Calculated properties

In-Ga-Zn oxide (amorphous, 2:1:1 metal atomic ratio), O atom (bonded to 3 In and 1 Zn; 3.87 Å from the defect) at an O vacancy (charge 0; the missing O was bonded to 2 In, 1 Ga and 1 Zn; nearest metals Zn at 1.4 Å, In at 2.3 Å, In at 2.4 Å, Ga at 2.4 Å and Zn at 3.5 Å) by HSE06 on r2SCAN geometries (remark: such values missed their lab check; a learned potential made the glass; it may ionize in a larger cell) -> electric quadrupole coupling constant C_Q of the O-17 nucleus 2.42 MHz
adsorbate-free Ru(0001), N atom (in C10H24N3W; bonded to C and W, and to Ru of the surface; one of 2 alike) of reacted W(NtBu)2(NMe2)2 (split into C10H24N3W (on Ru) and C2H6N (on Ru)), areal coverage of 0.63 per square nanometer by PBEsol ΔSCF on r2SCAN+rVV10 geometries (remark: its lab check passed, but had no case like this; other products may be lower) -> N 1s core-electron binding energy (CEBE) from E_F on a scale anchored to one measured line 397.25 eV
gas-phase dissociation Pt(cod)⁻ → Pt⁻ + cod, cod: 1,5-cyclooctadiene by ωB97M-V//ωB97X-D3(BJ) (remark: not checked against measurements) -> ΔE of dissociation at 0 K 1.09 eV
coherent rutile TiO2/GeO2 multilayer with periodic (100) stacking, 1 + 3 cation planes per period, cell relaxed to zero stress, P2/m by HSE06 on r2SCAN+rVV10 geometries (remark: not checked against measurements) -> calculated VBM–CBM gap 3.13 eV
rock-salt MgO with 2 Be for Mg in 16 formula units, one quasi-random cell, (111) film at +1% biaxial strain, space group P1 by r2SCAN+rVV10 (remark: not checked against measurements) -> strain-induced energy change ΔE from the zero-stress state 4.0 meV per formula unit, average biaxial stress (+ tensile, − compressive) 3.5 GPa
gaseous P(OEt)3, name: triethoxyphosphine by ωB97X-D3(BJ) -> net atomic charge of phosphorus in the Hirshfeld scheme 0.28 e, least positive Hirshfeld charge on one ethoxo ligand -0.10 e, most positive Hirshfeld charge on one ethoxo ligand -0.09 e
F⁺ + Os + 2e⁻ channel in the electron ionization of gas-phase OsF by PBE0-D3(BJ)//ωB97X-D3(BJ) (remark: not checked against measurements; includes a large, rough spin-orbit shift) -> minimum energy thermochemically required for the reaction at 0 K 21.87 eV
aqueous cleavage of the Si-O bond of SiF2-O in the ring SiF2O(SiH2O)4 (a cluster model of SiO2) by H3PO4, associative attack at 1 molar etchant, with 3 more water molecules included explicitly by ωB97M-V/C-PCM//B3LYP-D4 (remark: this method missed its lab check; in ωB97M-V/SMD it lies below a neighboring minimum, so is no barrier from that side) -> TS2 free energy referenced to the free reactants (H-transfer step, T = 25 °C) 53.7 kJ/mol
Pt2Si (I4/mmm), (112) facet, axes: 4.0 × 4.0 × 6.0 Å by r2SCAN+rVV10//rev-vdW-DF2 (remark: not checked against measurements) -> γ_surf 1.83 J m-2
vapor-phase conversion of MoCl4 into MoH2Cl4 via H2 oxidative addition by ωB97M-V//ωB97X-D3(BJ) (remark: this method missed its lab check on transition metals' reaction enthalpies) -> H(products) − H(reactants) at 298 K 163.4 kJ/mol, ΔG_r at 1 bar and 100 °C 209.5 kJ/mol, ΔG_r at 1 bar and 200 °C 221.8 kJ/mol, ΔG_r at 1 bar and 300 °C 234.1 kJ/mol, ΔG_r at 1 bar and 400 °C 246.3 kJ/mol
attack of HF2⁻ on Si(OH)3-CH2SiH3 (a cluster representing SiC or SiCO) with Si–C cleavage in water, 1 further explicit water, etchant at 1 mol/L, associative path by PBE0-D3(BJ)/SMD//B3LYP-D4 (remark: this method missed its lab check; with so few waters the separated reactants lie too high, so the etchant seems too reactive) -> ΔG(separated reactants → reactant complex) at 25 °C 6.1 kJ/mol, G(TS1) − G(separated reactants) for Si–F formation at 25 °C 60.5 kJ/mol, G(adduct intermediate) − G(separated reactants) at 25 °C 51.3 kJ/mol, Gibbs free energy change ΔG on going from the separated reactants to the second TS (Si–C scission and hydrogen transfer) at 25 °C 137.8 kJ/mol, product-complex free energy at 25 °C, referenced to the free reactants -67.0 kJ/mol
IrGe (Pnma), r²SCAN geometry, b < a < c setting by LAK + Boltzmann transport with a constant mean free path (remark: the same calculation in r2SCAN missed its lab check; so anisotropic that a polycrystal's value can lie far from the mean) -> apparent carrier concentration from the magnitude of the mean Hall coefficient at 295 K 3.68 ×10²² cm⁻³, Hall mobility at 295 K divided by the mean free path in nm 1.51 cm²/(V s)
amorphous TiO2 surface bearing 4.1 OH groups per nm², (cyclopentadienyl)trimethoxohafnium adsorbed, 1.46 nm² supercell, gas pressure 10 Pa by transition-state theory on rev-vdW-DF2//r2SCAN+rVV10 (remark: not checked against measurements; one patch of a glass that a learned potential made) -> log10 θ_eq of the intact molecule at 250 °C, neglecting reactions -3.1
a-MoO3 surface (4.1 OH nm⁻²) representing the native oxide of molybdenum, reaction pyridine → C5H5N(H)* (in which the surface's O-H bond parts, with what it took from the surface in brackets), 1.46 nm² supercell, gas pressure 10 Pa by transition-state theory on HSE06-D3(BJ)//r2SCAN+rVV10 (remark: r2SCAN+rVV10 missed its lab check on sticking probabilities; no saddle was found; one patch of a glass that a learned potential made; other bonds change too; the product can fall back, so it assumes a further step that takes 1 s) -> common logarithm of the net per-site reaction rate in s⁻¹ at 150 °C, competition from other reactions ignored 4.5, common logarithm of the net per-site reaction rate in s⁻¹ at 250 °C, competition from other reactions ignored 3.0, common logarithm of the net per-site reaction rate in s⁻¹ at 350 °C, competition from other reactions ignored 0.5, common logarithm of the net per-site reaction rate in s⁻¹ at 450 °C, competition from other reactions ignored -1.2
AsH3 adsorbed on Si0.5Ge0.5(100) with OH on the Si and H on the Ge of each dimer, on alternate sides of the row, not dissociated, surface concentration 0.82E14 cm-2 by r2SCAN+rVV10 (remark: one random arrangement of the alloy) -> adsorbate net charge from Bader analysis 0.02 e, adsorption-induced vacuum level shift 0.04 eV
GaAs, phosphorus incorporated on the gallium sublattice (PGa), charge +1, spin 1/2, about C3v symmetry, nucleus: As with 1 P at 2.42 Å and 3 Ga at 2.50 Å, 3.96 Å from the atom with the most spin by DFT-HSE06 (remark: rough, as it's sensitive to the k-mesh; the isotropic part lacks core polarization; in a test radical the isotropic part was over 25% off the all-electron value) -> A_iso(⁷⁵As) 57.9 MHz, ⁷⁵As anisotropic hyperfine constant b (A∥ = a + 2b) 27.6 MHz